Computed values

A neutral Pd vacancy defect (site 2 of 4) in YZr2Pd9 (space group P4/mmm) (supercell size: 24 atoms, reference: pure elements) was studied in MS-PBEl, where its energy of formation equals 2.30 eV. A neutral Mg-on-Y antisite in Mg3Y3IrCuZn (space group P3) (supercell size: 27 atoms, reference: pure elements) was studied in HSE06 hybrid DFT (remark: doubtful: it includes the strain energy of another functional's geometry), where its energy of formation equals 0.93 eV. A neutral Se vacancy defect (site 1 of 6) in TaWMoSe6 (space group Cm) (supercell size: 27 atoms, reference: pure elements) was studied in DFT-LDA (remark: doubtful: it includes the strain energy of another functional's geometry), where its energy of formation equals 3.18 eV. A neutral Y vacancy defect (next to 4 Se and 2 Si) in Y2SiSe (space group P4/mmm) (supercell size: 32 atoms, reference: pure elements) was studied in r²SCAN+SOC, where its energy of formation equals 4.18 eV. A neutral Sr vacancy defect in BaSrNCl (space group R3m) (supercell size: 28 atoms, reference: pure elements) was studied in DFT (PBEsol), where its energy of formation equals 4.32 eV. A neutral Ta-on-Ti antisite in TiTaIr2Co4 (space group Pmm2) (supercell size: 32 atoms, reference: pure elements) was studied in rev-vdW-DF2 (remark: doubtful: it includes the strain energy of another functional's geometry), where its energy of formation equals 0.28 eV. A neutral Sb vacancy defect in Ca2MgSbBi (space group Cmc21) (supercell size: 30 atoms, reference: pure elements) was studied in HSE06 hybrid DFT (remark: doubtful: it includes the strain energy of another functional's geometry), where its energy of formation equals 3.78 eV. A neutral Zn vacancy defect (6-fold site) in La3Ag5Zn6 (space group C2/m) (supercell size: 28 atoms, reference: pure elements) was studied in SevenNet-0 (machine-learned potential), where its energy of formation equals 0.76 eV. Within optB86b-vdW, neutral interstitial Ge in Ge5Si2C9 (space group Pm) (supercell size: 32 atoms, reference: pure elements) (remark: doubtful: it includes the strain energy of another functional's geometry) is found to have an energy of formation of 3.60 eV. Within HSE06 hybrid DFT, neutral interstitial S in SrAc2S2H4 (space group I4/mmm) (supercell size: 45 atoms, reference: pure elements) (remark: doubtful: it includes the strain energy of another functional's geometry) is found to have an energy of formation of -1.32 eV. A neutral As vacancy (site 1 of 6) in Ga8PAs6Sb (space group Pm) (32-atom cell, from the pure elements) was studied in SCAN+rVV10 (remark: doubtful: it includes the strain energy of another functional's geometry), where its energy of formation equals 3.03 eV. Within MS-B86bl, a neutral Ag vacancy defect in BaAgBiS3 (space group P21/m) (supercell size: 24 atoms, reference: pure elements) (remark: doubtful: it includes the strain energy of another functional's geometry) is found to have an energy of formation of 0.65 eV. Within DFT (PBEsol), a neutral P vacancy defect in LaPSe (space group Pnma) (supercell size: 24 atoms, reference: pure elements) is found to have an energy of formation of 1.37 eV. Within r2SCAN meta-GGA, a neutral Ir vacancy defect (6-fold site) in Y3Ir7B2 (space group C2/m) (supercell size: 36 atoms, reference: pure elements) is found to have an energy of formation of 2.47 eV. Within r2SCAN meta-GGA, a neutral S vacancy defect in Ag2CdGeS4 (space group I-42m) (supercell size: 32 atoms, reference: pure elements) is found to have an energy of formation of 2.01 eV. Within PET-OMat-S (machine-learned potential), a neutral Ir vacancy defect in IrNiSe4 (space group C2/m) (supercell size: 36 atoms, reference: pure elements) (remark: doubtful: it includes the strain energy of another functional's geometry) is found to have an energy of formation of 1.38 eV. A neutral Pt vacancy defect (site 3 of 4) in Pt4SSe4Te3 (space group Pm) (supercell size: 24 atoms, reference: pure elements) was studied in rVV10 (remark: doubtful: this method may have relaxed the cell to another structure than the given one), where its energy of formation equals 2.37 eV. A neutral Mo vacancy defect (8-fold site) in V4Mo3Fe (space group P4/mmm) (supercell size: 32 atoms, reference: pure elements) was studied in DFT (PBEsol), where its energy of formation equals 3.66 eV. Within DFT (PBEsol), a neutral Pd vacancy defect in SrZrPd2 (space group P4/mmm) (supercell size: 32 atoms, reference: pure elements) is found to have an energy of formation of 2.01 eV. A neutral Al vacancy defect (site 1 of 2) in Ga4Al3Sb7 (space group P1) (supercell size: 28 atoms, reference: pure elements) was studied in PET-MAD-S 1.6 (machine-learned potential), where its energy of formation equals 2.61 eV. Within HSE06 hybrid DFT, a neutral Co-on-Ir antisite in W2IrCo (space group P4/mmm) (supercell size: 32 atoms, reference: pure elements) (remark: doubtful: it includes the strain energy of another functional's geometry) is found to have an energy of formation of 1.87 eV. A neutral Pt-on-Nb antisite (next to 10 Nb and 4 Pt) in Nb4Pt (space group Fmmm) (niobium-rich, 35 atoms/cell) was studied in HSE06 hybrid DFT (remark: doubtful: it includes the strain energy of another functional's geometry), where its energy of formation equals 0.46 eV. Within HSE06 hybrid DFT, neutral Li at an interstitial site in portlandite (CaH2O2) (supercell size: 70 atoms, reference: pure elements) (remark: doubtful: it includes the strain energy of another functional's geometry) is found to have an energy of formation of 1.49 eV. A neutral Pd vacancy defect (site 2 of 3) in Pd3NiGe4 (space group Pm) (supercell size: 32 atoms, reference: pure elements) was studied in DFT (PBEsol), where its energy of formation equals 1.53 eV. A neutral Pt-on-Mg antisite in MgTiPtPd (space group F-43m) (supercell size: 32 atoms, reference: pure elements) was studied in TM, where its energy of formation equals 0.19 eV. A neutral Se vacancy defect (next to 1 Cd and 3 Zn) in Cd2Zn3SSe4 (space group C2) (supercell size: 40 atoms, reference: pure elements) was studied in DFT-LDA (remark: doubtful: it includes the strain energy of another functional's geometry), where its energy of formation equals 4.00 eV. Within DFT (PBEsol), a neutral Ga vacancy (site 3 of 3) in Mg6Ga5Al (space group Immm) (36-atom cell, from the pure elements) is found to have an energy of formation of 1.09 eV. Within r2SCAN meta-GGA, a neutral O vacancy defect in Ag3O (space group P-31m) (oxygen-rich, 24 atoms/cell) is found to have an energy of formation of 0.82 eV. Within DFT (PBEsol), a neutral N vacancy (4-fold site) in Li3H3N2 (space group Pm) (32-atom cell, from the pure elements) is found to have an energy of formation of 3.08 eV. A neutral Y vacancy defect (site 1 of 3) in LaY3O6 (space group R3) (supercell size: 30 atoms, reference: pure elements) was studied in r2SCAN meta-GGA, where its energy of formation equals 14.28 eV. Neutral interstitial P in In2GaP3 (space group Pmn21) (supercell size: 24 atoms, reference: pure elements) was studied in optB88-vdW (remark: doubtful: it includes the strain energy of another functional's geometry), where its energy of formation equals 3.03 eV. A neutral Pb-on-S antisite (site 1 of 2) in Pb8S4SeTe3 (space group P-1) (supercell size: 32 atoms, reference: pure elements) was studied in AM05 (remark: doubtful: it includes the strain energy of another functional's geometry), where its energy of formation equals 2.79 eV.